Calculated properties

GaAu (110) [Pnma], slab thickness = 7.8 Å | DFT (LDA) (remark: doubtful) | electronic density of states near the Fermi level (within about 0.2 eV): 0.290 states/eV per atom
Cu3SrGe2 (110) [C2/m], slab thickness = 11.6 Å | WC | electronic density of states near the Fermi level (within about 0.2 eV): 0.472 states/eV per atom
PdFeP (100) [P4/nmm], slab thickness = 7.2 Å | r2SCAN+rVV10 | electronic density of states near the Fermi level (within about 0.2 eV): 0.586 states/eV per atom | highest spin moment of any atom: 2.635 Bohr magnetons
MnHf2B2 (101) [P4/mbm], slab thickness = 4.4 Å | DFT (PBEsol) | electronic density of states near the Fermi level (within about 0.2 eV): 0.606 states/eV per atom
SnAg2La [P6_3/mmc] | DFT (PBEsol) | electronic density of states near the Fermi level (within about 0.2 eV): 0.728 states/eV per atom | shear modulus (VRH average): 19.66 GPa | polycrystalline Young's modulus (Hill): 54.47 GPa | elastic stiffness coefficient c11: 111.8 GPa | elastic stiffness coefficient c12: 81.34 GPa | elastic stiffness coefficient c13: 57.23 GPa
PtIr5 (010) [Cmmm], slab thickness = 11.6 Å | hybrid DFT (HSE06) (remark: doubtful) | electronic density of states near the Fermi level (within about 0.2 eV): 0.959 states/eV per atom
PdPtTeSe3 (010) [Pc], slab thickness = 6.0 Å | rev-vdW-DF2 | electronic density of states near the Fermi level (within about 0.2 eV): 0.413 states/eV per atom
VZr2N2 (110) [C2/m], slab thickness = 8.2 Å | DFT (r2SCAN) | electronic density of states near the Fermi level (within about 0.2 eV): 0.595 states/eV per atom
Sn4AgPd (101) [P4/mmm], slab thickness = 15.1 Å | DFT (r2SCAN) | electronic density of states near the Fermi level (within about 0.2 eV): 0.455 states/eV per atom
Pd7Ag6 [R-3m], (10-11) surface, 8.8 Å film | DFT (r2SCAN) | electronic density of states near the Fermi level (within about 0.2 eV): 0.680 states/eV per atom
InSn3 [I4/mmm], (100) surface, 9.3 Å film | HISS | electronic density of states near the Fermi level (within about 0.2 eV): 0.459 states/eV per atom
Cu2AuLa, (11-20) slab, roughly 9 angstroms thick, using the ordered phase's crystallographic axes, outermost gold atoms replaced by zinc | EV93 (remark: doubtful) | electronic density of states near the Fermi level (within about 0.2 eV): 0.779 states/eV per atom
In2Ir (110) [Fm-3m], slab thickness = 11.2 Å | DFT (PBEsol) (remark: doubtful) | electronic density of states near the Fermi level (within about 0.2 eV): 0.458 states/eV per atom
Rh2Ru (001) [I4/mmm], slab thickness = 11.3 Å | DFT (LDA) | electronic density of states near the Fermi level (within about 0.2 eV): 1.155 states/eV per atom
Mg2Y3Ag [P4/mmm], (110) surface, 10.4 Å film | BLYP | electronic density of states near the Fermi level (within about 0.2 eV): 1.194 states/eV per atom
W2Mo [Cmcm] | DFT (LDA) | electronic density of states near the Fermi level (within about 0.2 eV): 0.494 states/eV per atom
AuAgIn [I4mm] | HISS | electronic density of states near the Fermi level (within about 0.2 eV): 0.190 states/eV per atom
Ni3B (100) [I-4], slab thickness = 8.3 Å | r2SCAN+rVV10 | electronic density of states near the Fermi level (within about 0.2 eV): 0.827 states/eV per atom
AlAg2 [P2_1/m] | hybrid DFT (HSE06) | electronic density of states near the Fermi level (within about 0.2 eV): 0.209 states/eV per atom
Al3Sc2Ge2 (100) [C2/m], slab thickness = 9.6 Å | r2SCAN+SOC | electronic density of states near the Fermi level (within about 0.2 eV): 0.542 states/eV per atom
FeCr2Se4 [C2/m], (110) surface, 6.8 Å film | DFT (PBEsol) (remark: doubtful: the average over energy may be far from the value at the Fermi level itself, and can even change the other way) | electronic density of states near the Fermi level (within about 0.2 eV): 0.679 states/eV per atom
NiPtCoFe [I-4m2] | MS-B86bl | electronic density of states near the Fermi level (within about 0.2 eV): 0.633 states/eV per atom | average vF: 3.787 10⁵ m/s | spin polarisation near the Fermi level: -48.58 % | highest spin moment of any atom: 3.025 Bohr magnetons
Ba3Ga2 [C2/c], (110) surface, 18.4 Å film | DFT (r2SCAN) | electronic density of states near the Fermi level (within about 0.2 eV): 0.705 states/eV per atom
ZrCoSi [Pnma], (001) surface, 7.0 Å film | hybrid DFT (HSE06) | electronic density of states near the Fermi level (within about 0.2 eV): 0.556 states/eV per atom